DFT results

At the r²SCAN level, the Σ7 (321)[-111] symmetric tilt grain boundary in bcc Mo (pulled along its normal at 0 K with the lateral lattice held, 30-site bicrystal 2.7 Å across at its narrowest with boundaries 13 Å apart) (remark: not checked against measurements) shows a change in the ideal tensile strength from the perfect crystal's (that being pulled the same way in its smallest cell) of -44.9 %.